Simulation summary

We ran PET-MAD-S 1.6+D3(BJ) (machine-learned potential) on BiSb<sub>3</sub>SeTe<sub>5</sub> [Cm] and found that its arithmetic mean of the Voigt and Reuss shear moduli is 16.63 GPa, its Hill-averaged Young's modulus is 41.75 GPa and its Hill-averaged Poisson ratio is 0.255.